First-principles data

* ferroelectric orthorhombic HfO2, vacancy–Si complex (VO–SiHf), charge +1, spin 1/2, on the O site with 4 Hf at a mean 2.18 Å, about C1 symmetry, nucleus: Hf with 7 O at 2.06 to 2.24 Å, 3.77 Å from the atom with the most spin: r²SCAN on HSE06 geometries (remark: hardly checked against measurements for such a metal; the electron may be partly the host's own; the orbital term is left out, and may be large; the isotropic part lacks core polarization) A_iso(¹⁷⁷Hf) 13.2 MHz, axial part (A∥ − A_iso)/2 of the ¹⁷⁷Hf hyperfine tensor 0.52 MHz